Relaxed structures from a DFT study of these cases:
- an O vacancy with added 2 H near the interface of SiO2 on the polar faces of GaN
- an O vacancy near the interface of SiO2 on the polar faces of GaN

They can include metastable forms and reference structures, such as a clean host or a free molecule. Learned potentials proposed many of the starting structures, and made any amorphous part.

A periodic cell (Ga79H8N75O72Si33, charge +4), relaxed in r2SCAN:
267
Lattice="11.4786 0 0 -0.4415 11.4701 0 0.483 -0.349 25.1699" pbc="T T T"
N 8.498 7.228 0.503
N 2.337 8.871 0.467
N 4.645 11.143 0.608
N 9.433 4.208 0.714
N 3.269 5.758 0.736
N 0.166 6.499 0.746
N 5.446 8.048 0.696
N 6.292 4.91 0.763
N 10.753 9.589 0.848
N 1.932 0.479 0.883
N 10.367 1.214 0.923
N 7.25 1.954 0.908
N 1.062 3.491 0.873
N 7.769 10.391 0.85
N 4.162 2.75 0.985
Ga 10.297 7.758 1.246
Ga 4.117 9.384 1.219
Ga 3.771 0.909 1.344
Ga 8.063 5.458 1.259
Ga 1.929 7.082 1.278
Ga 7.244 8.582 1.311
Ga 1.07 10.112 1.346
Ga 6.806 0.143 1.385
Ga 9.029 2.457 1.44
Ga 2.816 4.021 1.447
Ga 11.172 4.758 1.375
Ga 5.046 6.234 1.374
Ga 0.614 1.73 1.517
Ga 5.935 3.213 1.533
Ga 9.501 10.917 1.5
N 4.152 9.348 3.236
N 3.742 0.917 3.347
N 11.213 4.746 3.348
N 8.125 5.519 3.268
N 5.05 6.283 3.331
N 1.962 7.071 3.272
N 10.314 7.802 3.257
N 7.254 8.565 3.281
N 1.083 10.095 3.316
N 6.817 0.149 3.362
N 0.647 1.704 3.449
N 9.018 2.46 3.409
N 2.832 4.001 3.393
N 9.48 10.872 3.436
N 5.938 3.214 3.458
Ga 3.28 5.796 3.943
Ga 0.184 6.55 3.893
Ga 8.569 7.287 3.919
Ga 5.48 8.08 3.902
Ga 2.415 8.838 3.929
Ga 10.799 9.564 3.943
Ga 1.98 0.406 3.964
Ga 10.354 1.193 4.025
Ga 7.26 1.924 4.013
Ga 4.155 2.702 3.992
Ga 1.068 3.498 4.004
Ga 9.439 4.262 3.957
Ga 6.384 5.021 3.97
Ga 7.7 10.34 3.961
Ga 4.61 11.108 3.951
N 1.98 0.41 5.948
N 9.456 4.259 5.933
N 6.39 5.021 5.945
N 3.305 5.785 5.915
N 0.209 6.55 5.898
N 8.585 7.301 5.907
N 5.509 8.079 5.9
N 2.431 8.845 5.921
N 10.819 9.583 5.923
N 7.717 10.345 5.945
N 4.628 11.115 5.943
N 10.372 1.182 5.998
N 7.263 1.937 5.978
N 4.171 2.713 5.965
N 1.087 3.484 5.964
Ga 3.744 0.921 6.542
Ga 9.033 2.468 6.536
Ga 5.944 3.236 6.546
Ga 2.855 4.006 6.535
Ga 11.23 4.76 6.505
Ga 5.069 6.301 6.526
Ga 1.986 7.056 6.497
Ga 10.346 7.812 6.514
Ga 7.271 8.568 6.548
Ga 4.2 9.336 6.546
Ga 1.092 10.104 6.539
Ga 9.49 10.845 6.542
Ga 6.839 0.146 6.555
Ga 0.674 1.693 6.56
Ga 8.148 5.533 6.564
N 3.755 0.93 8.528
N 9.044 2.456 8.501
N 5.951 3.245 8.544
N 2.86 4.01 8.513
N 11.239 4.75 8.479
N 5.086 6.303 8.514
N 2.024 7.057 8.487
N 10.352 7.817 8.502
N 7.29 8.573 8.549
N 9.517 10.835 8.539
N 6.863 0.15 8.552
N 0.703 1.697 8.577
N 8.158 5.531 8.558
N 4.226 9.34 8.564
N 1.103 10.113 8.553
Ga 10.371 1.177 9.05
Ga 0.227 6.544 8.974
Ga 7.284 1.954 9.091
Ga 4.167 2.727 9.106
Ga 1.1 3.526 9.111
Ga 9.482 4.23 9.113
Ga 3.348 5.765 9.119
Ga 2.437 8.846 9.068
Ga 4.644 11.153 9.117
Ga 2.028 0.405 9.169
Ga 6.385 5.041 9.152
Ga 8.606 7.309 9.182
Ga 5.554 8.042 9.177
Ga 10.834 9.559 9.17
Ga 7.755 10.345 9.159
N 0.303 6.553 10.905
N 10.406 1.173 11.012
N 7.264 1.961 11.099
N 4.161 2.752 11.069
N 1.072 3.536 11.15
N 9.483 4.196 11.073
N 3.352 5.765 11.123
N 2.47 8.848 11.117
N 4.638 11.16 11.125
N 6.34 5.052 11.177
N 8.606 7.303 11.203
N 5.568 8.048 11.221
N 10.877 9.495 11.225
N 7.812 10.372 11.173
N 2.056 0.422 11.281
Ga 0.679 1.715 11.413
Ga 2.034 7.04 11.376
Ga 5.933 3.244 11.484
Ga 4.25 9.351 11.459
Ga 6.893 0.165 11.646
Ga 11.209 4.846 11.626
Ga 9.059 2.422 11.696
Ga 8.139 5.47 11.716
Ga 10.424 7.634 11.688
Ga 9.614 10.871 11.65
Ga 3.848 1.028 11.842
Ga 2.86 4.009 11.843
Ga 7.323 8.607 11.892
Ga 1.159 10.069 11.861
Ga 5.036 6.294 11.977
O 10.715 5.989 13.089
O 8.934 1.746 13.388
H 2.849 3.888 13.36
O 6.544 -0.179 13.491
O 10.797 -0.086 13.477
O 8.215 5.209 13.493
O 4.644 1.422 13.557
H 5.738 0.423 13.705
O 7.175 8.928 13.712
O 1.248 9.886 13.682
O 4.781 6.301 13.785
H 11.04 10.81 13.898
Si 9.618 5.497 14.216
Si 9.674 0.797 14.418
Si 6.916 10.261 14.545
O 2.937 7.945 14.557
H 0.439 7.744 14.723
O 5.882 3.526 14.75
Si 1.522 8.737 14.818
Si 4.809 2.292 14.945
O 10.089 4.129 14.905
O 8.265 11.074 14.914
Si 3.794 6.609 15.031
O 2.719 5.38 15.246
O 9.552 6.75 15.23
O 3.386 2.795 15.462
O 10.473 1.58 15.554
O 0.88 3.399 15.707
O 7.179 5.9 15.843
O 5.911 10.225 15.832
O 5.49 1.238 16.012
Si 10.793 3.139 15.965
Si 2.374 3.962 15.973
Si 6.597 4.365 15.992
Si 8.379 6.92 16.324
O 1.546 9.448 16.268
O 4.55 6.867 16.473
O 8.135 8.537 16.496
O 7.755 3.393 16.563
O 10.522 9.79 16.747
Si 5.594 -0.174 16.754
O 5.421 4.51 17.102
Si 9.032 9.601 17.358
O 10.167 3.334 17.457
O 2.463 4.118 17.541
Si 0.492 9.516 17.494
O 3.799 10.804 17.476
O 8.197 11.001 17.479
Si 5.086 5.973 17.762
O 8.925 6.448 17.763
Si 8.604 3.261 17.951
O 0.479 8.098 18.274
O 6.279 0.006 18.385
O 0.876 10.734 18.505
O 8.239 1.84 18.644
O 6.435 6.466 18.555
Si 7.952 0.282 18.731
O 3.928 5.816 18.865
O 9.281 9.182 18.895
O 8.131 4.377 19.017
Si 2.629 4.844 18.959
Si 7.952 5.997 18.989
Si 4.136 11.195 19.037
O 1.324 5.738 19.273
O 4.062 1.18 19.402
Si 0.881 7.254 19.612
Si 1.081 -0.194 20.04
O 2.852 3.623 19.971
O 3.912 9.983 20.039
O 7.928 11.05 20.113
Si 9.27 10.102 20.247
O 1.626 1.319 20.253
O 2.175 7.973 20.261
O 10.534 11.113 20.346
Si 3.064 2.09 20.378
O 8.448 6.651 20.363
O 11.077 7.189 20.598
Si 2.731 9.294 20.993
O 1.517 10.366 21.044
Si 9.609 7.384 21.238
O 9.266 8.977 21.38
O 3.868 2.191 21.758
O 5.398 0.081 22.286
O 3.215 8.918 22.478
O 9.572 6.763 22.741
Si 4.847 1.487 22.831
O 5.724 8.984 23.398
O 4.961 4.506 23.503
O 11.067 4.651 23.533
O 1.126 7.656 23.545
O 9.839 2.249 23.625
O 6.059 2.26 23.581
O 2.361 5.038 23.582
O 1.183 1.202 23.744
O 8.394 4.428 23.656
O 6.973 6.58 23.666
O 7.833 -0.23 23.786
O 4.277 6.94 23.824
Si 2.301 8.696 23.831
O 8.34 8.655 23.846
Ga 5.644 10.729 23.753
O 9.96 10.669 23.821
Si 8.527 7.064 23.937
O 1.664 10.201 23.905
O 3.772 0.977 23.997
Ga 6.635 4.028 23.974
Ga 0.805 5.901 23.95
Ga 10.912 0.911 24.114
Si 9.831 3.789 24.051
Si 3.81 5.398 24.102
Si 5.744 7.587 24.091
Si 8.492 10.192 24.244
Si 2.352 0.275 24.292
H 1.558 3.087 25.018
H 11.19 9.366 25.001
H 7.707 1.577 25.051
H 4.736 2.432 25.139

A periodic cell (Ga79H8N75O72Si33, charge +4), relaxed in r2SCAN:
267
Lattice="11.4786 0 0 -0.4415 11.4701 0 0.483 -0.349 25.1699" pbc="T T T"
N 8.498 7.228 0.503
N 2.335 8.871 0.467
N 4.644 11.143 0.607
N 9.431 4.208 0.713
N 3.268 5.758 0.735
N 0.165 6.499 0.746
N 5.446 8.048 0.695
N 6.291 4.911 0.763
N 10.752 9.589 0.847
N 7.768 10.391 0.849
N 1.93 0.479 0.883
N 10.366 1.214 0.923
N 7.248 1.954 0.908
N 1.061 3.491 0.873
N 4.161 2.75 0.985
Ga 10.296 7.758 1.246
Ga 4.117 9.384 1.218
Ga 3.77 0.909 1.343
Ga 8.062 5.458 1.259
Ga 1.927 7.081 1.278
Ga 7.243 8.582 1.31
Ga 1.068 10.113 1.346
Ga 6.805 0.143 1.383
Ga 9.028 2.458 1.439
Ga 2.814 4.021 1.447
Ga 11.171 4.759 1.375
Ga 5.044 6.234 1.373
Ga 0.612 1.73 1.517
Ga 5.934 3.214 1.532
Ga 9.5 10.917 1.498
N 4.15 9.348 3.235
N 3.741 0.917 3.347
N 11.212 4.747 3.348
N 8.123 5.52 3.268
N 5.048 6.283 3.33
N 1.96 7.071 3.272
N 10.312 7.802 3.256
N 7.252 8.565 3.279
N 1.081 10.095 3.316
N 6.815 0.149 3.361
N 0.645 1.705 3.449
N 9.016 2.461 3.408
N 2.831 4.002 3.393
N 9.478 10.873 3.434
N 5.936 3.215 3.457
Ga 3.278 5.797 3.942
Ga 0.182 6.551 3.893
Ga 8.568 7.288 3.918
Ga 5.479 8.081 3.901
Ga 2.413 8.838 3.928
Ga 10.797 9.565 3.942
Ga 4.608 11.108 3.949
Ga 1.978 0.407 3.963
Ga 10.351 1.194 4.023
Ga 7.258 1.925 4.011
Ga 4.153 2.703 3.991
Ga 1.067 3.5 4.004
Ga 9.438 4.263 3.956
Ga 6.383 5.022 3.97
Ga 7.698 10.341 3.96
N 1.978 0.411 5.948
N 9.454 4.26 5.932
N 6.388 5.022 5.946
N 3.303 5.785 5.915
N 0.207 6.551 5.898
N 8.583 7.303 5.905
N 5.507 8.08 5.898
N 2.429 8.845 5.92
N 10.816 9.584 5.921
N 7.715 10.346 5.942
N 4.626 11.116 5.941
N 10.369 1.182 5.997
N 7.26 1.938 5.977
N 4.17 2.714 5.966
N 1.085 3.486 5.964
Ga 3.742 0.922 6.54
Ga 9.03 2.469 6.535
Ga 5.943 3.237 6.547
Ga 2.853 4.007 6.534
Ga 11.227 4.762 6.504
Ga 5.066 6.303 6.525
Ga 1.983 7.057 6.497
Ga 10.344 7.813 6.514
Ga 7.269 8.57 6.549
Ga 4.198 9.337 6.544
Ga 1.089 10.103 6.536
Ga 9.487 10.846 6.542
Ga 6.838 0.147 6.552
Ga 0.67 1.695 6.557
Ga 8.146 5.535 6.562
N 6.861 0.15 8.544
N 3.752 0.931 8.53
N 9.04 2.458 8.5
N 5.95 3.246 8.548
N 2.858 4.011 8.515
N 11.236 4.752 8.478
N 5.082 6.305 8.513
N 2.021 7.058 8.488
N 10.349 7.819 8.502
N 7.287 8.575 8.549
N 1.099 10.112 8.55
N 9.514 10.836 8.537
N 0.698 1.7 8.574
N 8.156 5.535 8.555
N 4.223 9.341 8.561
Ga 10.366 1.178 9.047
Ga 0.224 6.546 8.974
Ga 7.283 1.949 9.093
Ga 4.165 2.729 9.102
Ga 1.096 3.527 9.109
Ga 9.478 4.233 9.11
Ga 6.385 5.046 9.147
Ga 3.346 5.767 9.119
Ga 2.436 8.848 9.068
Ga 4.646 11.151 9.111
Ga 2.019 0.405 9.155
Ga 8.602 7.313 9.184
Ga 5.552 8.046 9.178
Ga 10.83 9.561 9.17
Ga 7.75 10.348 9.164
N 0.3 6.555 10.906
N 10.399 1.173 11.008
N 7.262 1.956 11.097
N 4.163 2.751 11.079
N 1.071 3.538 11.15
N 9.48 4.2 11.068
N 3.35 5.764 11.124
N 2.469 8.849 11.117
N 4.636 11.161 11.117
N 6.339 5.059 11.173
N 8.602 7.308 11.206
N 5.565 8.051 11.222
N 10.874 9.498 11.227
N 7.808 10.376 11.168
N 2.042 0.42 11.271
Ga 0.668 1.718 11.411
Ga 2.032 7.041 11.375
Ga 5.943 3.25 11.461
Ga 4.249 9.354 11.468
Ga 11.205 4.848 11.625
Ga 6.892 0.164 11.692
Ga 9.055 2.426 11.691
Ga 8.139 5.475 11.717
Ga 10.42 7.636 11.687
Ga 9.607 10.872 11.651
Ga 3.831 1.013 11.78
Ga 2.856 4.012 11.845
Ga 7.32 8.617 11.903
Ga 1.154 10.066 11.862
Ga 5.036 6.299 11.977
O 10.716 5.984 13.091
O 8.945 1.781 13.391
H 2.852 3.875 13.36
O 6.504 -0.137 13.489
O 10.79 -0.072 13.475
O 8.216 5.208 13.494
O 4.647 1.385 13.605
H 5.468 0.641 13.65
O 7.165 8.948 13.713
O 1.269 9.898 13.681
O 4.781 6.291 13.785
H 11.018 10.819 13.907
Si 9.617 5.499 14.22
Si 9.662 0.81 14.418
Si 6.877 10.317 14.495
O 2.946 7.948 14.558
H 0.447 7.752 14.706
O 5.889 3.521 14.766
Si 1.532 8.744 14.813
O 10.085 4.137 14.923
O 8.247 11.095 14.904
Si 4.82 2.304 15.008
Si 3.798 6.609 15.031
O 2.714 5.385 15.243
O 9.553 6.756 15.228
O 3.377 2.8 15.449
O 10.47 1.583 15.558
O 0.876 3.402 15.714
O 7.186 5.899 15.848
O 5.914 10.235 15.825
Si 10.788 3.139 15.974
Si 2.366 3.972 15.972
Si 6.611 4.368 16.004
O 5.482 1.25 16.064
Si 8.387 6.921 16.33
O 1.549 9.447 16.267
O 4.553 6.86 16.473
O 8.139 8.529 16.516
O 7.762 3.391 16.575
O 10.525 9.787 16.744
Si 5.601 -0.188 16.763
O 5.428 4.506 17.107
Si 9.036 9.602 17.36
O 10.171 3.328 17.471
O 2.476 4.12 17.539
Si 0.494 9.513 17.493
O 3.805 10.79 17.487
O 8.204 11.003 17.483
Si 5.091 5.972 17.765
O 8.934 6.43 17.764
Si 8.608 3.256 17.965
O 0.486 8.093 18.271
O 6.285 -0.008 18.397
O 0.876 10.73 18.506
O 6.442 6.463 18.555
Si 7.957 0.276 18.738
O 8.237 1.836 18.656
O 3.935 5.815 18.869
O 9.296 9.186 18.897
O 8.133 4.372 19.03
Si 2.636 4.843 18.96
Si 7.958 5.992 18.993
Si 4.146 11.185 19.046
O 1.33 5.734 19.273
O 4.071 1.171 19.408
Si 0.884 7.25 19.611
Si 1.087 -0.196 20.041
O 2.86 3.618 19.967
O 3.921 9.974 20.048
O 7.935 11.045 20.119
O 1.632 1.317 20.251
O 2.177 7.969 20.264
Si 9.279 10.102 20.251
Si 3.071 2.086 20.378
O 8.451 6.652 20.364
O 10.541 11.115 20.353
O 11.081 7.184 20.596
Si 2.734 9.29 20.997
O 1.524 10.366 21.044
Si 9.615 7.382 21.239
O 9.276 8.976 21.382
O 3.869 2.192 21.76
O 5.399 0.081 22.286
O 3.214 8.915 22.483
O 9.575 6.761 22.742
Si 4.848 1.486 22.833
O 5.725 8.983 23.396
O 4.96 4.504 23.502
O 11.068 4.649 23.532
O 1.122 7.657 23.547
O 9.837 2.248 23.624
O 6.059 2.26 23.584
O 2.361 5.039 23.581
O 1.183 1.203 23.744
O 8.393 4.428 23.655
O 6.974 6.58 23.665
O 7.832 -0.231 23.785
O 4.278 6.939 23.823
Si 2.297 8.696 23.834
O 8.341 8.655 23.844
Ga 5.644 10.729 23.752
O 9.96 10.67 23.821
Ga 0.804 5.9 23.95
Si 8.528 7.064 23.936
O 1.661 10.201 23.905
O 3.772 0.975 23.997
Ga 6.634 4.028 23.974
Ga 10.911 0.911 24.113
Si 9.83 3.789 24.051
Si 3.81 5.398 24.101
Si 5.744 7.587 24.09
Si 8.492 10.192 24.242
Si 2.351 0.275 24.292
H 1.557 3.087 25.018
H 11.189 9.367 25
H 7.705 1.577 25.05
H 4.736 2.432 25.139

A periodic cell (Ga79H8N75O72Si33, charge +2), relaxed in r2SCAN:
267
Lattice="11.4786 0 0 -0.4415 11.4701 0 0.483 -0.349 25.1699" pbc="T T T"
N 2.314 8.865 0.437
N 8.474 7.218 0.514
N 4.612 11.135 0.593
N 9.401 4.199 0.699
N 6.268 4.902 0.742
N 3.241 5.753 0.712
N 0.135 6.495 0.718
N 5.428 8.037 0.679
N 1.03 3.486 0.847
N 10.727 9.581 0.826
N 7.74 10.376 0.843
N 1.907 0.479 0.851
N 10.335 1.204 0.904
N 7.218 1.944 0.891
N 4.133 2.742 0.965
Ga 10.272 7.753 1.243
Ga 4.091 9.371 1.201
Ga 3.74 0.902 1.335
Ga 8.034 5.447 1.258
Ga 1.898 7.079 1.253
Ga 7.216 8.57 1.315
Ga 1.045 10.109 1.315
Ga 6.776 0.133 1.371
Ga 8.999 2.448 1.426
Ga 2.784 4.016 1.425
Ga 11.141 4.755 1.355
Ga 5.018 6.225 1.356
Ga 0.583 1.723 1.494
Ga 5.904 3.206 1.515
Ga 9.474 10.908 1.487
N 1.924 7.068 3.242
N 10.277 7.796 3.241
N 4.119 9.338 3.213
N 6.781 0.14 3.342
N 3.706 0.909 3.329
N 11.173 4.742 3.321
N 8.089 5.513 3.254
N 5.016 6.277 3.305
N 7.218 8.556 3.276
N 1.047 10.091 3.284
N 0.61 1.698 3.421
N 8.982 2.454 3.387
N 5.901 3.209 3.435
N 2.794 3.998 3.365
N 9.446 10.865 3.417
Ga 1.94 0.398 3.949
Ga 3.244 5.795 3.922
Ga 0.148 6.544 3.883
Ga 8.535 7.278 3.92
Ga 5.442 8.071 3.901
Ga 2.378 8.835 3.91
Ga 10.767 9.559 3.933
Ga 4.575 11.098 3.94
Ga 10.316 1.188 4.012
Ga 7.224 1.918 3.997
Ga 4.115 2.7 3.976
Ga 1.028 3.495 3.984
Ga 9.402 4.256 3.95
Ga 6.346 5.018 3.96
Ga 7.665 10.334 3.955
N 1.931 0.403 5.923
N 7.221 1.931 5.948
N 4.122 2.714 5.939
N 1.034 3.483 5.931
N 9.406 4.255 5.915
N 6.345 5.021 5.919
N 3.265 5.79 5.878
N 0.164 6.544 5.869
N 8.544 7.29 5.897
N 5.465 8.07 5.889
N 2.389 8.846 5.887
N 10.781 9.576 5.901
N 7.679 10.34 5.927
N 4.589 11.105 5.922
N 10.326 1.178 5.974
Ga 6.801 0.144 6.547
Ga 3.698 0.915 6.515
Ga 0.627 1.693 6.546
Ga 8.987 2.464 6.534
Ga 5.905 3.235 6.525
Ga 2.799 4.021 6.512
Ga 11.179 4.759 6.502
Ga 5.022 6.29 6.537
Ga 1.941 7.056 6.483
Ga 10.308 7.807 6.516
Ga 7.23 8.562 6.544
Ga 4.15 9.325 6.546
Ga 1.053 10.094 6.54
Ga 9.455 10.839 6.536
Ga 8.094 5.523 6.574
N 1.969 7.065 8.429
N 6.823 0.15 8.529
N 3.705 0.925 8.486
N 0.648 1.697 8.543
N 8.987 2.452 8.486
N 5.905 3.243 8.488
N 2.787 4.045 8.462
N 11.174 4.748 8.457
N 5.035 6.287 8.514
N 10.307 7.815 8.485
N 7.25 8.568 8.528
N 1.061 10.103 8.543
N 9.484 10.83 8.513
N 8.087 5.514 8.558
N 4.171 9.326 8.552
Ga 4.107 2.759 9.015
Ga 0.199 6.543 8.989
Ga 1.971 0.408 9.13
Ga 10.315 1.174 9.053
Ga 7.221 1.968 9.104
Ga 1.042 3.529 9.095
Ga 9.424 4.224 9.126
Ga 2.377 8.809 9.113
Ga 7.727 10.343 9.15
Ga 4.6 11.146 9.076
Ga 6.311 5.004 9.202
Ga 3.265 5.803 9.151
Ga 8.563 7.292 9.174
Ga 5.516 8.03 9.165
Ga 10.79 9.553 9.183
N 4.049 2.795 10.91
N 0.267 6.539 10.866
N 10.342 1.169 10.989
N 7.191 1.97 11.079
N 0.997 3.533 11.122
N 9.411 4.185 11.086
N 3.274 5.82 11.088
N 2.422 8.837 11.112
N 7.792 10.37 11.129
N 4.599 11.165 11.091
N 6.256 4.98 11.229
N 8.562 7.28 11.17
N 5.539 8.052 11.204
N 10.856 9.486 11.242
N 2.002 0.438 11.256
Ga 0.598 1.717 11.424
Ga 4.198 9.344 11.401
Ga 6.87 0.164 11.587
Ga 11.146 4.866 11.596
Ga 3.811 1.081 11.664
Ga 8.99 2.401 11.719
Ga 5.781 3.151 11.664
Ga 8.062 5.452 11.736
Ga 10.395 7.6 11.665
Ga 2.797 4.053 11.753
Ga 1.927 7.019 11.781
Ga 7.312 8.607 11.848
Ga 1.145 10.078 11.795
Ga 9.591 10.875 11.757
Ga 4.959 6.287 11.95
O 10.646 6.014 13.071
O 4.898 1.989 13.174
H 2.801 3.963 13.276
H 1.672 7.06 13.289
O 10.735 -0.151 13.436
O 8.862 1.75 13.417
O 6.176 11.281 13.438
O 8.156 5.313 13.528
O 7.34 8.958 13.659
O 4.777 6.399 13.78
O 1.587 10.092 13.802
H 6.135 0.539 13.871
Si 9.581 5.536 14.228
H 0.758 10.464 14.171
Si 9.715 0.748 14.354
Si 6.985 10.239 14.537
Si 4.821 2.389 14.78
O 6 3.499 14.924
O 10.04 4.148 14.899
O 3.171 8.127 14.906
O 8.235 11.133 15.03
Si 3.919 6.665 15.12
Si 2.573 9.586 15.2
O 3.397 2.91 15.287
O 2.771 5.505 15.295
O 9.597 6.76 15.289
O 10.558 1.603 15.443
O 5.125 0.958 15.505
O 0.9 3.519 15.647
O 5.805 10.075 15.631
Si 10.822 3.148 15.902
Si 2.404 4.047 15.915
O 7.343 5.749 16.025
Si 4.425 10.879 15.997
Si 6.723 4.236 16.195
O 1.425 9.618 16.306
Si 8.478 6.873 16.443
O 4.754 6.769 16.538
O 8.126 8.464 16.628
O 7.824 3.191 16.729
O 10.411 9.865 16.858
O 5.546 4.405 17.294
O 10.285 3.299 17.436
O 2.574 4.104 17.491
Si 8.931 9.599 17.503
Si 0.391 9.607 17.558
O 4.097 10.789 17.555
O 7.958 10.875 17.704
Si 5.222 5.9 17.866
O 9.074 6.43 17.874
Si 8.773 3.132 18.058
O 0.479 8.17 18.299
O 0.818 10.818 18.55
O 6.566 6.378 18.679
O 8.556 1.741 18.829
Si 2.681 4.846 18.913
O 4.005 5.793 18.911
Si 7.927 0.265 19.016
O 9.326 9.159 19.013
Si 4.795 -0.172 19.09
O 6.334 0.289 19.145
O 8.312 4.307 19.081
Si 8.1 5.919 19.075
O 1.394 5.792 19.153
O 3.901 1.158 19.302
Si 0.948 7.284 19.589
O 2.807 3.638 19.951
O 3.969 10.041 20.044
Si 1.114 -0.153 20.107
O 2.241 8.011 20.226
Si 3.052 2.096 20.335
O 1.582 1.375 20.359
Si 9.36 10.066 20.375
O 8.054 11.011 20.352
O 8.57 6.569 20.463
O 10.606 11.087 20.495
O 11.194 7.119 20.638
Si 2.812 9.34 20.956
O 1.592 10.399 21.057
Si 9.737 7.328 21.302
O 9.425 8.909 21.478
O 3.931 2.211 21.68
O 5.355 0.062 22.309
O 3.228 8.91 22.464
Si 4.835 1.494 22.801
O 9.659 6.734 22.825
O 5.735 8.972 23.386
O 4.938 4.483 23.495
O 11.083 4.588 23.533
O 1.111 7.657 23.52
O 9.789 2.229 23.619
O 6.057 2.25 23.562
O 8.383 4.423 23.634
O 2.344 5.053 23.554
O 1.139 1.197 23.726
O 6.982 6.567 23.651
Ga 5.619 10.715 23.75
O 7.807 -0.243 23.792
O 4.287 6.924 23.799
O 8.331 8.636 23.841
Si 2.288 8.701 23.79
O 9.932 10.653 23.816
Ga 0.775 5.9 23.923
Si 8.536 7.048 23.946
O 1.657 10.208 23.876
O 3.719 1.038 23.955
Si 9.81 3.77 24.04
Ga 6.621 4.017 23.955
Ga 10.874 0.896 24.094
Si 3.794 5.393 24.081
Si 5.748 7.574 24.074
Si 8.464 10.175 24.238
Si 2.328 0.287 24.259
H 7.676 1.566 25.034
H 1.521 3.084 24.992
H 11.155 9.354 24.979
H 4.7 2.419 25.12
